First-principles data

Au1 Cu1 Ga1 Sc1 (F-43m, No. 216), Pd_Cu, site fraction 1/8 / DFT (PBEsol) / energy of substitution: -0.87 eV
C6 Nb2 Ta3 Ti1 (P-1, No. 2), B_C (next to 2 Nb, 3 Ta and 1 Ti), site fraction 1/12 / HSE06 hybrid DFT / energy of substitution: 0.17 eV
Cd1 Mg1 P4 Si2 (I-4, No. 82), B_Si (site 1 of 2), site fraction 1/8 / rSCAN (remark: doubtful: it includes the strain energy of another functional's geometry) / energy of substitution: 1.78 eV
Bi2 O6 Sr1 (P-31m, No. 162), Ge_Bi, site fraction 1/6 / MACE-MPA-0 (machine-learned potential) / energy of substitution: -1.35 eV
Pt3 Ti5 (P-4m2, No. 115), Au_Pt (12-fold site), site fraction 1/12 / BEEF-vdW (remark: doubtful: it includes the strain energy of another functional's geometry) / energy of substitution: 1.31 eV
Heusler TaCo₂Al, Ni_Al, site fraction 1/8 / r2SCAN meta-GGA (remark: doubtful) / energy of substitution: 2.07 eV
Ba1 O9 Si4 (P-6c2, No. 188), In_Si (6-fold site), site fraction 1/8 / MACE-MPA-0+D3(BJ) (machine-learned potential) / energy of substitution: 4.74 eV
BaCoGa4 (Pmma), Au substituting for Co, 1 in 4 / DFT (PBEsol) / energy of substitution: 0.09 eV
La2Pt3Zn2 (P21/m), Au substituting for Zn, 1 in 8 / r2SCAN meta-GGA / energy of substitution: 0.16 eV
stannite Cu2ZnSiTe4 (I-42m), Bi substituting for Te, 1 in 16 / MS-PBEl (remark: doubtful: it includes the strain energy of another functional's geometry) / energy of substitution: 1.18 eV
Ga1 Ge1 N2 Ti4 (P-6m2, No. 187), Zn_Ga, site fraction 1/4 / HSE06 hybrid DFT / energy of substitution: 0.65 eV
Y2ZrO5 (C2/c), Cl substituting for O (site 3 of 3), 1 in 20 / DFT-LDA (remark: doubtful: it includes the strain energy of another functional's geometry) / energy of substitution: 4.52 eV
stephanite (Ag₅SbS₄), Mg_Sb, site fraction 1/4 / PET-OMAD-S (machine-learned potential) / energy of substitution: -1.15 eV
α-CuI₂O₆, N_O (site 3 of 6), site fraction 1/24 / r2SCAN meta-GGA / energy of substitution: 4.15 eV
α-Zn₃V₂O₈, Te_V, site fraction 1/4 / r2SCAN meta-GGA / energy of substitution: 6.79 eV
Al3 Hf1 Pd4 (R-3m, No. 166), Ta_Hf, site fraction 1/4 / PET-OMAD-S (machine-learned potential) / energy of substitution: 1.39 eV
As8 Ga1 In7 (I-4m2, No. 119), Sn_In (site 3 of 3), site fraction 1/14 / HSE06 hybrid DFT (remark: doubtful: it includes the strain energy of another functional's geometry) / energy of substitution: 1.06 eV
TiCoPtAl (R3m), Sc substituting for Ti, 1 in 8 / SevenNet-l3i5 (machine-learned potential) / energy of substitution: -0.17 eV
Ga1 La2 Ni2 (C2/c, No. 15), In_Ga, site fraction 1/6 / PET-OMat-S (machine-learned potential) / energy of substitution: 0.33 eV
As1 P3 Si2 Zn2 (C2, No. 5), Te_As, site fraction 1/4 / WC (remark: doubtful: it includes the strain energy of another functional's geometry) / energy of substitution: 1.25 eV
alpha-dipotassium ditelluride, substitutional Rb impurity at the K site (site 1 of 2), 1/18 substitution / TM (remark: doubtful: it includes the strain energy of another functional's geometry) / energy of substitution: 0.02 eV
In1 Pd12 Y3 (P4/mmm, No. 123), Ta_Y (site 2 of 2), site fraction 1/6 / r²SCAN+SOC (remark: doubtful: it includes the strain energy of another functional's geometry) / energy of substitution: 1.10 eV
Sb1 Y2 (I4/mmm, No. 139), Ge_Sb, site fraction 1/10 / DFT (PBEsol) / energy of substitution: 0.57 eV
S7 Sc5 (C2/m, No. 12), O_S (site 4 of 4), site fraction 1/21 / r2SCAN meta-GGA / energy of substitution: -1.26 eV